[r²SCAN with semicore states] amorphous InGaZnO4 generated with a cooling rate of 3 K/ps, Ga atom (bonded to 5 O at 1.87 to 2.13 Å), defect-free quenched configuration #8 (remark: such values missed their lab check; a learned potential made the glass): ⁷¹Ga quadrupolar coupling constant C_Q = 14.0 MHz
[HSE06 on r²SCAN geometries] a-Ga2O3, Ga atom (bonded to 4 O; 3.52 Å from the defect) at interstitial H (charge -1; as a hydroxyl; nearest metals Ga at 2.6 Å, Ga at 2.6 Å, Ga at 2.8 Å, Ga at 2.9 Å and Ga at 3.1 Å) (remark: such values missed their lab check; a learned potential made the glass; metals trap two of the electrons, and in HSE06 such forms are almost never as stable as charge +1; includes a lasting rearrangement of the glass): ⁷¹Ga quadrupolar coupling constant C_Q = -8.8 MHz